amorphous InGaZnO4 cooled from the melt at 270 K/ps, O atom (neighbours Ga at 1.86 Å (which has 4 O), In at 2.16 Å (5 O), Zn at 2.18 Å (4 O), In at 2.18 Å (4 O); 2.62 Å from the defect) at an O vacancy holding one H (charge +1; as H on metal; the missing O was bonded to 2 In and 1 Zn; nearest metals Zn at 1.9 Å, In at 2.1 Å, In at 2.3 Å, Ga at 3.2 Å and Ga at 3.3 Å); LAK ΔSCF on r2SCAN geometries (remark: not checked against measurements; a learned potential made the glass; without the cell's charged background, about 0.2 eV higher per unit of positive charge); core-electron binding energy shift ΔCEBE of O 1s from the O mean in the defect-free film 0.35 eV
interstitial fluorine in amorphous indium gallium zinc oxide (In:Ga:Zn = 1:1:2), site where it relaxes to a fluoride ion in charge state -1, F coordinated to two In atoms at 2.14 and 2.17 Å, EF at the CBM, relative to ½F2; HISS (remark: a learned potential made the glass; not checked against measurements; one site in one model); E^f (q = -1) -4.13 eV
gaseous isopropoxodimethylaluminium (AlMe2(OiPr)), C atom (bonded to 3 H and C; one of 2 alike), isolated molecule; PBEsol ΔSCF on r2SCAN+rVV10 geometries (remark: its lab check passed, but lacked some of these elements); C 1s XPS binding energy on the vacuum scale with single-line experimental calibration 290.32 eV; carbon 1s core-electron binding energy shift (ΔCEBE) from C bonded to 4 H in gaseous CH4 -0.52 eV
the reaction SiCl3* → SiCl2* + Cl* on Si-terminated Mo3Si(110); RPBE//rev-vdW-DF2 (remark: not checked against measurements); surface reaction energy ΔE, each adsorbate in its own cell 0.15 eV
AlCl2* dissociation to AlCl* + Cl* at the (111) surface of nickel; optB88-vdW//rev-vdW-DF2 (remark: this method puts whole depositions too far uphill); surface reaction energy ΔE, each adsorbate in its own cell -0.18 eV
reactant-complex minimum on the gas-phase potential energy surface for the oxidative addition W(CO)5 + HCl → WHCl(CO)5, 2S+1 = 1; r2SCAN-D4//ωB97X-D3(BJ) (remark: not checked against measurements); enthalpy relative to the separated reactants at 298 K -61.3 kJ/mol
an isolated pair of neutral I and Ba atoms, lowest electronic state found, spin-unrestricted; scalar-relativistic MP2 (remark: less sure, as one determinant describes the pair poorly; unlike r2SCAN's); net unpaired electron count at an internuclear distance of 0.8 Å 7
Ru(0001) with 1 ML of H in fcc sites, surface Ru atom (bonded to 3 H and 9 Ru, and to Zr of the adsorbate; level with the adsorbate-free surface's top heavy atom) beside intact adsorbed Zr(NMe2)4, coverage 0.99 × 10¹⁴ cm⁻²; RPBE ΔSCF on r2SCAN+rVV10 geometries (remark: its lab check passed, but had no case like this; partly dissociated, with a bond stretched by over 18%; a bond of the surface opens); ruthenium 3d5/2 electron binding energy below the Fermi level after calibration against a single experimental peak 279.83 eV; Ru 3d5/2 BE shift from the substrate signal -0.16 eV